First-principles data

1. orthorhombic hafnium digermanide [Cmcm, no. 63], partner: Zn(0001), face: (1 3 1): DFT-PBEsol work of adhesion to Zn(0001) by PBEsol 1.25 J/m², wetting ratio with Zn(0001) by PBEsol 1.294, energy of the interface with Zn(0001) by PBEsol 0.55 J/m²
2. In0.875Al0.125As0.75Sb0.25/InAs heterojunction, coherently strained to (001)-oriented InAs: HSE06+SOC electron barrier from the first layer into the second -0.209 eV, hole barrier from the first layer into the second 0.232 eV, calculated first layer's gap 0.277 eV, calculated second layer's gap 0.300 eV
3. monoclinic Ga2O3(100) covered by cubic SrZrO3(100): r²SCAN+rVV10 with HSE06 band edges valence offset (film less substrate) 0.463 eV, conduction offset (film less substrate) 1.14 eV
4. VB(010) grown on TiAlN2(001) [rock salt (100)], coincidence cell 3: r²SCAN+rVV10 work of separation 3.00 J/m², shortest distance across 2.26 Å, contact potential 2.58 eV